1. Cu<sub>9</sub>La<sub>2</sub>Mn<sub>3</sub>Sb<sub>7</sub>(12-31) in #174: r2SCAN surface energy σ 0.72 J/m^2
2. ZnSnF6 in R-3, (01-12) surface: r2SCAN+rVV10 (remark: may be polar) surface energy σ 1.86 J/m^2
3. Al<sub>2</sub>NbTi<sub>3</sub>(01-11) in #164: PBEsol surface energy σ 2.34 J/m^2
4. PtTi<sub>3</sub>(310) in #223: r2SCAN surface energy σ 2.30 J/m^2
5. InSbSe<sub>2</sub>(10-17) in #166: r2SCAN+rVV10 surface energy σ 0.33 J/m^2
6. Mn5Si3-type Si<sub>3</sub>Zr<sub>5</sub>(10-10) in #193: r2SCAN surface energy σ 2.16 J/m^2
7. C<sub>2</sub>Mn<sub>3</sub>(20-25) in #167: r2SCAN surface energy σ 1.98 J/m^2
8. BiMg<sub>2</sub>N(011) in #74: r2SCAN+rVV10 surface energy σ 0.76 J/m^2
9. GaNiTa<sub>4</sub>(001) in #125, alternative termination, non-spin-polarized: r2SCAN surface energy σ 2.71 J/m^2
10. spinel MgO<sub>4</sub>V<sub>2</sub>(111): r2SCAN surface energy σ 1.77 J/m^2
11. Co<sub>3</sub>ScTi<sub>2</sub>(213) in #123: r2SCAN surface energy σ 2.42 J/m^2
12. Ca<sub>5</sub>OSb<sub>3</sub>(213) in #140: r2SCAN surface energy σ 0.70 J/m^2